First-principles data

Q: What does HSE06 give for FeVMoO$_7$ [P-1]?
A: The computed minimum direct energy gap is 3.73 eV.

Q: What does r2SCAN give for Cu$_3$ZnTe$_4$ [P-43m]?
A: The reflection dip wavelength λ$_{dip}$ is 530 nm and the dip reflectance is 6 %.

Q: What does r2SCAN+rVV10 give for La8P3NTe4 [R-3m]?
A: The volume-specific absorption cross-section σ$_{abs}$/V of a small sphere in H₂O (400–700 nm) is 7.8 μm²/μm³ and the volume-specific absorption cross-section σ$_{abs}$/V of a small sphere in H₂O (700–1350 nm) is 14 μm²/μm³.

Q: What does r2SCAN+rVV10 give for BaAg$_2$SiTeS$_3$ [P1]?
A: The density of states effective mass for electrons is 0.68 m₀, the N$_C$ (300 K) is 1.4e+19 per cm³, the CB1–CB2 separation is 1.21 eV, the effective hole mass is 0.45 m₀, the density-of-states mass m$_d$* for holes is 0.48 m₀ and the effective density of states for holes at T = 300 K is 8.3e+18 per cm³.

Task: estimate the r2SCAN result for TiNb$_4$B$_6$ [Cmmm].
Answer: shear modulus G 220 GPa, elastic modulus (E) 519 GPa, ν 0.18, ρ$_{calc}$ 6.87 g/cc, modulus of hydrostatic compression 270 GPa and Ranganathan–Ostoja-Starzewski anisotropy index 0.07

Q: What does r2SCAN give for SrRh$_6$Si$_4$ [P-6m2]?
A: The ρλ figure of merit along the worst transport axis is 22.7 ×10⁻¹⁶ Ω m².

Q: What does r2SCAN+rVV10 give for Tl$_3$Y$_3$PaS$_8$ [R-3m]?
A: The electron effective mass in the ab plane is 2.0 m₀ and the electron effective mass along [001] is 1.7 m₀.

Q: What does r2SCAN+rVV10 give for La4GeBi2 [I-42d]?
A: The plasma frequency ω$_p$ is 1.32 eV, the root-mean-square Fermi velocity is 1.83 ×10⁵ m/s, the ρ$_0$ × λ is 57.9 ×10⁻¹⁶ Ω m², the min. plasma freq. is 1.30 eV, the ω$_p$,max is 1.32 eV and the ρ × λ (best axis) is 56.1 ×10⁻¹⁶ Ω m².